formula	system	theory	remark	result
Al(CH3)3 on chlorine-covered, Al-terminated θ-CuAl2(001) (Cl coverage 5.5 nm⁻²)	lateral cell area: 1.46 nm²	optB88-vdW//rev-vdW-DF2	the same calculation in rev-vdW-DF2 missed its lab check on clean surfaces; the surface itself rearranges; the layer rearranges into a higher form than its reference, and a lower one may exist	adsorption energy (negative if bound) -0.96 eV
surface reaction CH3CH2C(O)CHCHCCH* + O* ⟶ CH3CHC(O)CHCHCCH* + OH* on the Mo(110) slab	-	harmonic transition-state theory on r2SCAN+rVV10//rev-vdW-DF2	the same calculation in rev-vdW-DF2 missed its lab check on barriers; the barrier may be too low, as DFT didn't follow the whole path	log10 of the forward rate constant in s⁻¹ (200 °C, per site at unit coverages) -3.4; log10 of the forward rate constant in s⁻¹ (300 °C, per site at unit coverages) -0.6; log10 of the forward rate constant in s⁻¹ (400 °C, per site at unit coverages) 1.5; log10 of the backward rate constant in s⁻¹ (300 °C, per site at unit coverages) 5.4
Si0.5Ge0.5(100)-(2×1), one H per dimer atom, with 4.9 H per nm² then replaced by Br	A = 1.23 nm² per surface cell	r2SCAN+rVV10	from a provisional projection; one random arrangement of the alloy	mean ICOHP of the intact back bonds to Ge, Si before the modification (surface Si bonded to 1 Br of the added atoms) -5.32 eV; mean ICOHP of the intact back bonds to Ge, Si after the modification (surface Si bonded to 1 Br of the added atoms) -5.27 eV
vacant O site near the boundary between non-crystalline Al2O3 and non-crystalline InGa3Zn2O8	1.7 Å into the amorphous InGa3Zn2O8 from interface 2, total charge 0, reaction: the O vacancy + H2 → 2 H on its cations	RPBE	one path at one site in one model; not checked against measurements	energy of the initial state relative to the neutral site alone and H2 in the gas 0.92 eV; energy of the final state relative to the neutral site alone and H2 in the gas 0.99 eV